Calculated properties

[r2SCAN meta-GGA] amorphous In-Zn-O with In:Zn = 1:5, Zn atom (bonded to 4 O; 3.21 Å from the defect) at interstitial H (charge -1; as a hydroxyl; nearest metals Zn at 2.5 Å, Zn at 2.5 Å, Zn at 2.6 Å, Zn at 2.7 Å and In at 2.9 Å) (remark: such values missed their lab check; a learned potential made the glass; it may ionize in a larger cell; metals trap two of the electrons, and in HSE06 such forms are almost never as stable as charge +1; includes a lasting rearrangement of the glass): quadrupole coupling C_Q of ⁶⁷Zn = 7.9 MHz, field-gradient asymmetry η = 0.86
[PBEsol on HSE06 geometries] c-boron nitride, titanium on the boron site, charge 0, spin 1/2, about D2d symmetry, nucleus: B with 4 N at 1.53 to 1.58 Å, 2.61 Å from the atom with the most spin, mean of 4 alike: isotropic ¹¹B hyperfine coupling a = -0.61 MHz, axial ¹¹B hyperfine coupling b (A∥ = a + 2b) = 1.20 MHz, quadrupole coupling eQVzz/h of ¹¹B = 0.28 MHz, net spin on the atom (in its Voronoi cell) = 0.003 electrons
[DD-r²SCAN] diamond (carbon), tin at a substitutional site complexed with a carbon interstitial, lowest-energy configuration for each charge state (remark: depends on the cell's size): lowest principal value of the elastic dipole (positive if it expands the crystal) (charge -1, Fermi level at the valence band top) = 54.5 eV, middle principal value of the elastic dipole (positive if it expands the crystal) (charge -1, Fermi level at the valence band top) = 67.0 eV, highest principal value of the elastic dipole (positive if it expands the crystal) (charge -1, Fermi level at the valence band top) = 118.0 eV
[LAK on r²SCAN geometries] amorphous InGaZnO_x (In/Ga/Zn molar ratio 3/2/1), In atom (neighbours O at 2.06, 2.13, 2.25 and 2.54 Å; H at 1.71 Å; nearest metal Zn at 3.05 Å; 1.71 Å from the defect) at an O vacancy with one H 2.8 Å away (charge -1; as H on metal; the missing O was bonded to 4 In; the metals nearest to the vacant site are In at 1.7 Å, In at 2.0 Å, In at 2.2 Å, In at 2.4 Å and Ga at 3.4 Å) (remark: such values missed their lab check, which had only other elements; a learned potential made the glass; it may ionize in a larger cell; metals trap two of the electrons, and in HSE06 such forms are almost never as stable as charge +1): quadrupole coupling C_Q of ¹¹⁵In = -519 MHz, field-gradient asymmetry η = 0.36
[HSE06 hybrid DFT] sapphire (aluminium oxide), molybdenum on the aluminum site, charge 0, spin 3/2, about C3 symmetry, nucleus: Al with 6 O at 1.84 to 1.97 Å, 2.84 Å from the atom with the most spin, mean of 3 alike (remark: the isotropic part lacks core polarization): principal ²⁷Al hyperfine value (smallest in size) = 2.20 MHz, principal ²⁷Al hyperfine value (middle in size) = 2.30 MHz, principal ²⁷Al hyperfine value (largest in size) = 4.39 MHz
[PBEsol ΔSCF on r²SCAN+rVV10 geometries] Si(100)-(2×1), with one H on each dimer atom, C atom (in C2HCoO2; bonded to O and Co; one of 2 alike) of the adsorbed product of the step Si-H* + CoCp(CO)2 → Si-Co(CO)2* + CpH, coverage 0.85 per nm² (remark: its lab check passed, but had no case like this; the product may have lower forms; less sure, as electrons probably drifted into a level that the hole pulls down): core-level C 1s binding energy (from the vacuum level of the adsorbate-free surface, calibrated to one measured line) = 290.84 eV
[rev-vdW-DF2//r²SCAN+rVV10] Al(NMe2)3 adsorbed on bare monoclinic ZrO2(-111), coverage 0.75 per nm², intact (remark: not checked against measurements; counts from the monomer, though the vapour can be largely dimers): adsorption energy (negative if bound) = -3.54 eV
[r2SCAN meta-GGA] oxygen vacancy (V_O) close to the interface between amorphous ZrO2 and amorphous SiO2, 5.6 Å deep in the a-SiO2 layer measured from interface 2, bonded to 2 Si (remark: one site in one model; includes a wider rearrangement of the stack; not converged with the cell's size; the same calculation in HSE06 missed its lab check): transition level above valence band of amorphous ZrO2 (+2/0) = 1.86 eV